formula, symmetry, method, mixing energy relative to KNaCd2BiSb and KNaZn2BiSb in the P3m1 structure [meV atom⁻¹]
Bi2CdZn3Na2K2Sb2, Cm, PBEsol, 8.113